## Nb2Te3Se3 (#6)
SevenNet-0 (machine-learned potential) results
remark: doubtful: it includes the strain energy of another functional's geometry
NbTe3–NbSe3 mixing energy (P21/m endmembers as reference): 11.05 meV atom⁻¹